Au (Fm-3m), free-standing 0.71 nm thick (111) film, 3 atomic layers, with 6.8 F atoms/nm² adsorbed in an ordered layer on the top face
functional: r²SCAN
optimized spacing between layers 1 and 2, counted from the top surface: 2.341 Å
optimized spacing between layers 2 and 3, counted from the top surface: 2.397 Å

amorphous InGaZnO4 of low density (5.24 g/cm³), O atom (bonded to 2 Ga and 1 Zn; 2.87 Å from the defect) at an O vacancy with one H 2.5 Å away (charge -1; as H on metal; the missing O was bonded to 2 In and 2 Zn; the metals nearest to the vacant site are In at 1.7 Å, Zn at 1.8 Å, In at 2.1 Å, Zn at 2.3 Å and Ga at 3.4 Å)
functional: LAK on r²SCAN geometries
remark: such values missed their lab check; a learned potential made the glass; it may ionize in a larger cell; metals trap two of the electrons, and in HSE06 such forms are almost never as stable as charge +1
C_Q(¹⁷O): 4.67 MHz